CoAsO4 (C2/m) (+2.4% biaxial strain in the (100) plane) was studied in HSE06+D3(BJ), where its calculated smallest direct gap equals 4.285 eV, its energy relative to the unstrained cell equals 19.93 meV/atom and its mean in-plane stress, positive in tension equals 12.70 GPa.
Within GGA-PBEsol, K2CaCl4 (C2/m) (+2% biaxial strain in the (010) plane, other dimensions held) is found to have a calculated smallest direct gap of 4.981 eV.
Within rev-vdW-DF2, orthorhombic Cu2ZnSiS2Se2 (Fmm2) is found to have a calculated smallest direct gap of 0.788 eV.
PbGeO4 (Pnc2) (on the lattice of SnGeO4) was studied in GGA-PBEsol, where its calculated smallest direct gap equals 0.727 eV.
Within r2SCAN+SOC, tetragonal Zn2GeSiP4 (I-42m) (on the lattice of Zn2GeSiAs4) is found to have a calculated smallest direct gap of 0.401 eV.
cubic Mg3NBi (Pm-3m) (at 20 GPa) was studied in LDA, where its calculated smallest direct gap equals 0.930 eV.
hydrogen bromide phase III (at 1 GPa) was studied in SCAN0, where its calculated smallest direct gap equals 6.980 eV.
CsCu2RhCl6 (R-3) (at 6 GPa) was studied in N12-SX, where its calculated smallest direct gap equals 2.262 eV.
Within DD-RSH-CAM, Rb2PtSe2 (Immm) (on the lattice of Rb2PtS2) is found to have a calculated smallest direct gap of 3.369 eV.
Within TASK, rhombohedral ordered Mg0.5Hg0.5O (R-3m) (+2.4% uniaxial strain along [0001]) is found to have a calculated smallest direct gap of 2.997 eV.
Within HISS, SrCdAsI (R-3m) (on the lattice of SrZnAsI) is found to have a calculated smallest direct gap of 2.347 eV.
GeSi5C6 (P31m) was studied in HSE, where its calculated smallest direct gap equals 3.233 eV.